First-principles data

Within transition-state theory on HSE06-D3(BJ)//r2SCAN+rVV10, butanethiol adsorbed on amorphous SiO2 with 4.1 F per nm² (1.45 nm² cell) (remark: not checked against measurements; one patch of a glass that a learned potential made; the slab has a lower form) is found to have an Arrhenius Ea for molecular desorption at 250 °C of 0.61 eV, a decadic logarithm of the molecular desorption rate constant in s⁻¹ at 150 °C of 9.7, a decadic logarithm of the molecular desorption rate constant in s⁻¹ at 250 °C of 11.2, a decadic logarithm of the molecular desorption rate constant in s⁻¹ at 350 °C of 12.1 and a decadic logarithm of the molecular desorption rate constant in s⁻¹ at 450 °C of 12.7.